Compound	Symmetry	Method	Volume [Å³/atom]
Fe2AgAl3	P4/mmm	DFT-r2SCAN	13.0
SnP (tin monophosphide)	No. 160	r²SCAN+D3(BJ)	26.5